HSE06 hybrid DFT run on InPt₅Ge (P4/mmm, tetragonal), (001) biaxial strain, ε = +0.75% finished: average volume per atom = 16.4 A^3/atom
HSE06 hybrid DFT run on SnCa₂Ba (Cmcm, orthorhombic), (001) biaxial strain, ε = +1.6% finished: DOS within ~0.2 eV of E_F = 0.214 states/eV per atom, ΔE vs. the undeformed cell = 2.617 meV per atom, ⟨σ_∥⟩ (tension positive) = 0.616 GPa
DFT (PBEsol) run on Ni₃Zn₂Co₂ (R3m, rhombohedral) finished: max. atomic spin moment m_s = 1.694 Bohr magnetons
r2SCAN meta-GGA run on ZrGe₂ (zirconium digermanide) (P6₂22, hexagonal) finished: formation energy = -0.51 eV atom⁻¹
DFT (PBEsol) run on SnHgCu₂Te₄ (I4̄, tetragonal) finished: reflectance at 589 nm = 37.81 %, refractive index at 589 nm = 3.325, extinction coefficient at 589 nm = 1.637, refractive index at 193 nm = 1.274, extinction coefficient at 193 nm = 2.122
LAK run on PtBaGe (P2₁3, cubic) finished: calculated VBM–CBM gap = 0.00 eV
DFT (PBEsol) run on ordered Hf₀.₅Ti₀.₅O₂ (P4̄2₁m, tetragonal), (001) biaxial strain, ε = -1.6% finished: static relative permittivity = 81.5 [experiment: unstrained Hf0.5Ti0.5O2 (phase not stated): static permittivity = 34.6 (ceramic, furnace-cooled (low) form)]
r2SCAN meta-GGA run on Al₄N₂AsSb (Pmm2, orthorhombic), (100)-plane biaxial strain: +2%, cell clamped out of plane (remark: doubtful: the k-mesh, or the interpolation on it, may be too coarse) finished: ΔE vs. the undeformed cell = 10.10 meV per atom, ⟨σ_∥⟩ (tension positive) = 4.385 GPa
optB88-vdW run on RhCs₃F₆ (C2/m, monoclinic) finished: average volume per atom = 21.2 A^3/atom
DFT (PBEsol) run on HoSe (holmium monoselenide) (I4/mmm, tetragonal), +3% uniaxial deformation along [100], cell otherwise fixed finished: calculated VBM–CBM gap = 0.00 eV
AM05 run on Hg₄MgS₄Se (Imm2, orthorhombic) (remark: doubtful: so small a gap may close between the k-points) finished: calculated VBM–CBM gap = 0.08 eV
HSE06 hybrid DFT run on Ca3HfMn2O9 (P-3m1) finished: calculated density = 5.415 g cm⁻³, mean distance to the closest neighbouring atom = 2.008 Å, unit-cell parameter a = 5.393 Å, c-axis length = 6.727 Å, average nearest-neighbor distance at the 12-coordinate Ca site = 2.718 Å
r2SCAN meta-GGA run on Ni₇Fe₆Mn (P4/mmm, tetragonal) (remark: doubtful: it includes the strain energy of another functional's geometry) finished: formation energy = -0.07 eV atom⁻¹
r2SCAN meta-GGA run on β-tungsten monoboride (Cmcm, orthorhombic), ε_[010] = +1.6%, uniaxial finished: largest W–ligand distance in the first coordination shell = 2.531 Å, mean ε_trans = -0.534 %
DFT (PBEsol) run on CoF3 (Pm-3m) finished: calculated VBM–CBM gap = 0.00 eV
HSE06 hybrid DFT run on Zn₃Cd₂MgS₆ (P3m1, trigonal), (112̄0) biaxial strain, ε = -1% finished: (112̄0) out-of-plane strain = 0.879 %